First-principles data

According to HISS+SOC, lanthanum gold germanide (La2AuGe) [No. 225] has a cell volume per atom of 27.1 Å³/atom. According to GAM, YB [Cmcm] has a cell volume per atom of 17.8 Å³/atom. At the HLE17 level, ScVO4 (scandium vanadate) [No. 13] (remark: doubtful) shows a harmonic average of the effective mass of holes over crystal directions of 1.645 mₑ. According to sX-LDA, CdNiC2O6 [No. 148] (ε_biax = -2% in the (0001) plane) has a largest on-site spin moment of 1.830 μ_B. At the DFT (LDA) level, ZnAl4As4S [No. 160] (at the lattice parameters of ZnGa4As4S) shows a calculated minimum direct energy gap of 1.314 eV. At the DFT (r2SCAN) level, magnesium lutetium iridium oxide (MgLu2IrO6) [No. 148] shows a calculated density of 9.436 g/cm³, a nearest-neighbor distance averaged over all atoms of 2.043 angstrom, a cell length a of 5.498 angstrom, a c of 13.36 angstrom and a mean distance between the iridium site and the 6 closest atoms of 2.006 angstrom. At the vdW-DF2 level, Hf4ZnO2S [P-6m2] (remark: doubtful: it includes the strain energy of another functional's geometry) shows a formation energy per atom of -1.41 eV per atom. At the TM level, Ti3Mo2Pt intermetallic [No. 123] shows a cell volume per atom of 15.6 Å³/atom. According to DFT-PBEsol, Y4As3S [Cmmm] has a cell volume per atom of 22.9 Å³/atom. According to optB86b-vdW, iron nickel sulfide (FeNi2S4) [No. 12] (at the lattice parameters of FeNi2Se4) has a density of states N(E) averaged over approximately EF ± 0.2 eV of 0.745 states/eV per atom, a spin polarization near the Fermi level of -33.62 % and a largest on-site spin moment of 2.963 μ_B. According to DFT (r2SCAN), barium scandium oxide (Ba2ScO4) [No. 139] has a cell volume per atom of 16.5 Å³/atom. According to LDA (VWN), Rb2TeBr4 [No. 139] (at the lattice parameters of Rb2SeBr4) has a calculated minimum direct energy gap of 1.735 eV.